{"formula": "MgSO3 (magnesium sulfite)", "sg": "#148", "xc": "HSE06", "calculated energy band gap [eV]": 6.44}
{"formula": "C9F6NaSc8TaW3", "sg": "#8", "xc": "r2SCAN", "calculated energy band gap [eV]": 0.30}
{"formula": "Zn10Ti19O48", "sg": "P1", "xc": "r²SCANh", "calculated energy band gap [eV]": 4.19}
{"formula": "NiAl6TiO12", "sg": "R3c", "xc": "HSE06", "calculated energy band gap [eV]": 4.27}